DFT results

Bi4S3Te3 (Immm, No. 71) by rSCAN (remark: doubtful: it includes the strain energy of another functional's geometry) -> heat of formation 0.0 eV/atom